Simulation summary

| Compound | Case | Method | Remark | Result |
|---|---|---|---|---|
| bixbyite indium(III) oxide | vanadium substitutional on In, In position of site symmetry C2, defect charge +2, defect density 1E20/cm³, electron-phonon scattering not included | r2SCAN + T-matrix and Boltzmann transport | this method missed its lab check on dopants that give free carriers; the defect's scattering is probably a little low | mean phonon-defect scattering rate (0.5 THz) 0.055 ns⁻¹; mean phonon-defect scattering rate (1 THz) 0.82 ns⁻¹; mean phonon-defect scattering rate (1.5 THz) 4.1 ns⁻¹; mean phonon-defect scattering rate (2 THz) 14 ns⁻¹; mean phonon-defect scattering rate (3 THz) 94 ns⁻¹; mean phonon-defect scattering rate (4 THz) 100 ns⁻¹ |
| baddeleyite-type hafnia | point defect Feᵢ | DD-RSH-CAM | a lower state may be missing; a further charge may be stable; this method missed its lab check | lowest stable charge -2 e |
| bond-breaking step HCOOH* → CHOH* + O* on oxygen-precovered molybdenum (110), 10.7 O nm⁻² | slab area 1.12 × 10⁻¹⁴ cm² per cell | harmonic transition-state theory on r2SCAN+rVV10//rev-vdW-DF2 | the same calculation in rev-vdW-DF2 missed its lab check on clean surfaces' barriers; the layer has a lower arrangement that the search missed; the barrier may be far too high, as the path may not begin at the reactant's lowest pose; counts from the reactant's rearranged layer; the top may be too high, as its layer is in a higher form than the reactant's; any barrier to entering the layer is left out | log10 of the reaction probability per collision from the gas (300 °C, if the layer doesn't block it) -4.1 |
| F-doped amorphous In-Ga-O (one F_O, In:Ga = 2:1) | - | HSE06 | a learned potential made the glass; not checked against measurements; the sites that gave a value needn't be typical | standard deviation over sites of the reaction energy of filling the O vacancy (from ½F2, charge 0 when empty and +1 when filled, Fermi level at the conduction band minimum) 0.24 eV; standard deviation over sites of the reaction energy of filling the O vacancy (from ½F2, charge +2 when empty and +1 when filled, Fermi level at the conduction band minimum) 0.41 eV |